Computed values

Within HSE, CeHg2Co3F12 in C2/m is found to have a calculated electronic band gap of 1.4 eV.
Within HSE, Ca4BiAsO in #107 is found to have a calculated smallest valence-to-conduction band separation at the same k-point of 1.94 eV, a calculated band gap in the presence of spin-orbit coupling of 1.29 eV and a calculated minimum direct band gap with spin-orbit coupling of 1.45 eV.
Within r2SCAN+rVV10, Ba2MgIn2As4 in #12 is found to have a shear modulus of elasticity of 24.0 GPa, a Young's modulus of 61.2 GPa, a Poisson ratio of 0.28, a density of 5.55 g/cm³, a K of 45.1 GPa and a universal anisotropy of 0.79.
FePaGe2O8 in #119 was studied in r2SCAN+U, where its avg. spin mag. moment per Fe (own + induced) equals 5 μ_B.
Within r²SCAN, ZrFeAl2 in #11 is found to have a V_zz(Al) of 1.62 ×10²¹ V/m², an asymmetry parameter η of the Al EFG tensor of 0.22, an Al NQCC (absolute value) of 5.73 MHz and a highest ν_NQR(Al) of 1.70 MHz.
Within r²SCAN, Sc4Ga2S in C2/m is found to have a Sc 3d PDOS per atom integrated over occupied states of 1.9, a mean energy of the filled scandium 3d states measured from the Fermi level of -1.72 eV, a Ga 4s PDOS per atom integrated over occupied states of 1.2, a mean energy of the filled gallium 4s states measured from the Fermi level of -6.42 eV, a Ga 4p PDOS per atom integrated over occupied states of 2.7 and a mean energy of the filled gallium 4p states measured from the Fermi level of -1.99 eV.
Within r²SCAN, Li2NdDyO2Se2 in #99 is found to have a volume of 18 Å3/atom.
Within r²SCAN, Mg4Ag3 in #148 (remark: metallic, and in good metals electrons carry most of the heat) is found to have a B/G ratio of 2.13, a P-wave velocity V_P of 4.41 km s⁻¹, a transverse sound velocity of 2.37 km s⁻¹, a mean acoustic wave velocity of 2.65 km s⁻¹, a Debye temperature T_D of 298 K and a glass limit of κ_lat of 0.73 W m-1 K-1.
Within GW (G₀W₀@r2SCAN), CaMg2Bi2 in #164 is found to have a calculated smallest valence-to-conduction band separation at the same k-point of 1.48 eV, a QP renormalization factor Z_VBM of 0.78, a Z factor at the conduction band edge of 0.79, a calculated band gap in the presence of spin-orbit coupling of 0.94 eV and a calculated minimum direct band gap with spin-orbit coupling of 0.94 eV.
Within r²SCAN, Sc3PdAl3Sn2 in #189 is found to have an average interband dielectric loss factor ε″ over the 800–2500 nm band of 21.
InZrTe2 in P-3m1 was studied in r2SCAN+rVV10, where its mean energy of the filled tellurium 5s states measured from the Fermi level equals -11.81 eV, its Te 5p PDOS per atom integrated over occupied states equals 4.4 and its mean energy of the filled tellurium 5p states measured from the Fermi level equals -3.42 eV.
MgPdPtZn in I-4m2 was studied in r²SCAN, where its Pd 4d partial density of states at the Fermi level per eV per Pd atom equals 0.096, its Pt 5d partial density of states at the Fermi level per eV per Pt atom equals 0.10 and its Zn 3d partial density of states at the Fermi level per eV per Zn atom equals 0.006.